Simulation summary

Compound & Symmetry & Functional & Result \\
\hline
SnSSe & P3m1 & PBE+D3(BJ) & cell volume per atom 22.8 Å^3/atom \\
Co2GeSi & P21/m & PET-OMat-S (machine-learned potential) & formation energy -0.35 eV/atom \\
MgZnSi2N4 & P21 & DFT-LDA & effective mass of electrons 0.36 m₀ \\
tetragonal Hg$_5$S$_4$Se & I$\bar{4}$m2 & RPBE & lowest ω$_{opt}$(Γ) (< 0 if imaginary) 17.08 cm-1 \\